compound	symmetry	case	experimental value	theory	remark	result
Nb1 Ni1	#129	-	-	HISS	without LO-TO splitting	maximum zone-center phonon frequency (no LO-TO splitting) 271 cm⁻¹
Cd3 O8 Zn1	#148	-	-	HSE06	-	mean atomic volume 11.8 Å³ per atom
In1 La1 Se2	#160	on the lattice of YInSe2	-	DSH+SOC	-	calculated electronic band gap 0.71 eV
Pb2 S1 Se2 Sn2 Te1	#8	+1% biaxial strain in the (001) plane	-	HSE06	-	calculated smallest direct gap 0.559 eV; strain energy per atom 1.551 meV per atom; average in-plane stress (tensile positive) 0.327 GPa
GeS	Cmcm	-	-	rVV10	without LO-TO splitting	maximum zone-center phonon frequency (no LO-TO splitting) 392 cm⁻¹
Ag1 Au1 Cu1 Pd1	#99	-	-	PET-OMAD-S (machine-learned potential)	-	elastic stiffness constant C44 70.70 GPa; Poisson's ratio from the Hill-averaged bulk and shear moduli 0.372; longitudinal acoustic velocity (polycrystalline average) 3.956 km s⁻¹; transverse sound velocity vt of the polycrystalline aggregate 1.786 km s⁻¹; θD from elastic constants 244.0 K
Al2 Ir6 Zn3 Zr1	#71	+1.5% biaxial strain in the (100) plane	-	HISS	-	mean atomic volume 14.2 Å³ per atom
Al1 Ga2 N5 Y2	#160	-	-	OFR2	doubtful: it includes the strain energy of another functional's geometry	E_f -1.03 eV per atom
Li2HgSiSe2Te2	Fmm2	+2.4% shear strain between [010] and [100]	-	HSE06	-	lowest optical phonon frequency at Γ (imaginary shown as negative) 25.64 cm⁻¹
Ca1 Cl2 N2	#12	+2.4% biaxial strain in the (001) plane	-	DD-r²SCANH	-	calculated smallest direct gap 10.04 eV
K2TeBr4	I4/mmm	-	-	HSE06	-	calculated smallest direct gap 2.722 eV
Se1 Zr2	#194	+1.5% biaxial strain in the (11-20) plane	-	PET-MAD-S 1.6 (machine-learned potential)	without LO-TO splitting	maximum zone-center phonon frequency (no LO-TO splitting) 221 cm⁻¹
O2 Sn1	#12	-	-	PBEsol	-	highest Gamma-point phonon wavenumber of the calculated cell 729.5 cm⁻¹
Ga3Al2As4Sb	R3m	-	-	HSE06	-	mean atomic volume 24.1 Å³ per atom
Al2 Ga2 Se3 Te3	#8	-	-	r²SCAN+rVV10	-	bulk modulus K 34 GPa
Al3NPAs	Imm2	-2% biaxial strain in the (001) plane	-	PET-OMat-S (machine-learned potential)	-	mean atomic volume 17.2 Å³ per atom
zinc blende CdSe	-	-	CdSe (wurtzite, P63mc): thermal conductivity 6.2 W/(m K) (single crystal)	PET-MAD-S 1.6 (machine-learned potential)	-	mean κ_lat (T = 300 K) 9.302 W/(m·K); average lattice thermal conductivity of the isotopically pure crystal at 300 K 9.616 W/(m·K)
Au1 Cu1 In4	#123	-	-	PBEsol	-	mean atomic volume 21.8 Å³ per atom
Al1 C1 Zr2	#160	-	-	PBEsol	-	mean atomic volume 17.0 Å³ per atom
Al1 Be1 Se4 Tl1	#82	-	-	PBEsol	-	direction-averaged hole mass mh (harmonic mean) 0.257 m₀; Hill-averaged shear modulus GH 22.82 GPa; VRH Young's modulus 57.85 GPa; elastic stiffness constant C11 60.09 GPa; elastic stiffness constant C12 27.68 GPa
Ir5Si	Cmmm	-	-	PET-OMat-S (machine-learned potential)	-	E_f -0.07 eV per atom
Hf1 Mg3 Sc6 Ti2	#65	-	-	r2SCAN	-	mean atomic volume 22.5 Å³ per atom
Li2 O3 Pt1	#12	+2.25% uniaxial strain along [100]	-	r2SCAN	-	lowest optical phonon frequency at Γ (imaginary shown as negative) 113.0 cm⁻¹; average electronic part of the relative permittivity 5.072; isotropically averaged refractive index n(λ → ∞) 2.252
Cd4HgSeTe4	I-4	+2.4% uniaxial strain along [110], other dimensions held	-	r²SCAN0+SOC	-	calculated electronic band gap 1.68 eV
Mg1 Rb1 Sb1	#129	at 1 GPa	-	PET-MAD-S 1.6 (machine-learned potential)	-	mean atomic volume 32.5 Å³ per atom
La3Bi2Se	Immm	-	-	PBEsol	-	mean density of states in a window of roughly ±0.2 eV centred on EF 0.385 states/eV per atom; Hill-averaged shear modulus GH 31.11 GPa; VRH Young's modulus 79.36 GPa; Poisson's ratio from the Hill-averaged bulk and shear moduli 0.276; longitudinal acoustic velocity (polycrystalline average) 3.598 km s⁻¹; transverse sound velocity vt of the polycrystalline aggregate 2.003 km s⁻¹
Al1 W1	#227	-	-	r²SCAN+SOC	-	mean density of states in a window of roughly ±0.2 eV centred on EF 0.178 states/eV per atom
SrPd2SiSb	I4mm	-	-	rev-vdW-DF2	-	E_f -0.65 eV per atom
Ba2 H5 Ir1	#107	-	-	N12-SX	doubtful	direction-averaged hole mass mh (harmonic mean) 1.196 m₀
Au3 Rb1 Si1	#160	-	-	r2SCAN	-	mean atomic volume 23.4 Å³ per atom
Mg1 S4 Si1 Tl2	#121	-	-	PBEsol	-	lowest optical phonon frequency at Γ (imaginary shown as negative) 11.55 cm⁻¹
RbAgZnO2	I4mm	-	-	N12	-	lowest optical phonon frequency at Γ (imaginary shown as negative) 31.45 cm⁻¹